Task: estimate the r2SCAN result for the (001) surface of NiCu (C2/m) (8.5 Å film).
Answer: net magnetic moment 0.2 μB per atom

Task: estimate the r2SCAN result for a film, in (11-20) orientation, of TiAuAl (about 11 Å thick, with Ga for the outermost Al).
Answer: net magnetic moment 0.3 μB per atom

Q: What does PBEsol+SOC give for the (101) surface of Fe<sub>5</sub>AlSi<sub>4</sub> (P4/mmm, No. 123) (5.4 Å film)?
A: The net magnetic moment is 0.5 μB per atom.

Q: What does PBEsol give for the (100) surface of ZrCo<sub>2</sub>As<sub>2</sub> (P4/nmm, No. 129) (7.9 Å film)?
A: The net magnetic moment is 0.1 μB per atom.

Q: What does HISS give for the (010) surface of Pd<sub>2</sub>Ni (Immm, No. 71) (9.2 Å film) (remark: doubtful: the cells may be in different spin or electronic states, so their differences needn't come from the stated change)?
A: The net magnetic moment is 0.6 μB per atom.

Task: estimate the r2SCAN result for the (010) surface of KRuPb2O6 (P21/c) (6.3 Å film).
Answer: net magnetic moment 0.1 μB per atom

Task: estimate the HSE03 result for the (001) surface of CoPd<sub>2</sub> (C2/m, No. 12) (5.9 Å film) (remark: doubtful: the cells may be in different spin or electronic states, so their differences needn't come from the stated change).
Answer: net magnetic moment 0.9 μB per atom

Q: What does PBEsol+SOC give for Hf<sub>3</sub>V (Fm-3m, No. 225)?
A: The net magnetic moment is 0.4 μB per atom.

Task: estimate the PBEsol result for RuCoNiAl (I-4m2).
Answer: net magnetic moment 0.6 μB per atom

Task: estimate the HSE06 result for HoCo₂Si₂ (No. 139).
Answer: net magnetic moment 0.8 μB per atom

Q: What does r2SCAN+rVV10 give for Na2SrCoO4 (I-4)?
A: The net magnetic moment is 0.4 μB per atom.

Task: estimate the WC result for the (100) surface of La2FeAlO6 (I4/m) (10.8 Å film) (remark: not the ground state).
Answer: net magnetic moment 0.5 μB per atom

Q: What does SOGGA give for FeNi<sub>5</sub> (P4/mmm, No. 123)?
A: The net magnetic moment is 0.9 μB per atom.

Q: What does r2SCAN+rVV10 give for Ba2MnSi3 (Fmmm)?
A: The net magnetic moment is 0.7 μB per atom.

Task: estimate the PBEsol result for CoNi<sub>2</sub>B (Cmcm, No. 63).
Answer: net magnetic moment 0.3 μB per atom

Task: estimate the PBEsol result for a (11-20) film of Fe3CoNi (about 7 Å thick, with Mn for the outermost Fe).
Answer: net magnetic moment 2.2 μB per atom

Q: What does r2SCAN give for the (100) surface of RuCoSi<sub>2</sub> (P2<sub>1</sub>, No. 4) (9.1 Å film)?
A: The net magnetic moment is 0.1 μB per atom.

Q: What does r2SCAN+rVV10 give for the (110) surface of Mn<sub>2</sub>Fe<sub>3</sub>Pt<sub>2</sub>Ni<sub>3</sub> (P4mm, No. 99) (3.7 Å film) (remark: not the ground state)?
A: The net magnetic moment is 2.1 μB per atom.

Q: What does PBEsol give for the (110) surface of TiRuFeGe (F-43m) (4.2 Å film)?
A: The net magnetic moment is 0.3 μB per atom.

Task: estimate the MS-B86bl result for the (100) surface of sodium nickel dioxide (NaNiO<sub>2</sub>) (Pmmn, No. 59) (8.4 Å film).
Answer: net magnetic moment 0.4 μB per atom

Task: estimate the vdW-DF-cx result for the (010) surface of RuCoNi (Pmm2, No. 25) (5.3 Å film).
Answer: net magnetic moment 0.5 μB per atom

Task: estimate the r2SCAN result for Fe<sub>3</sub>Al<sub>2</sub> (Fdd2, No. 43).
Answer: net magnetic moment 1.4 μB per atom

Q: What does LDA give for RhNiCu<sub>2</sub> (I-4m2, No. 119)?
A: The net magnetic moment is 0.1 μB per atom.

Task: estimate the HSE06 result for the (010) surface of CoIn<sub>2</sub> (Fddd, No. 70) (7.0 Å film).
Answer: net magnetic moment 0.5 μB per atom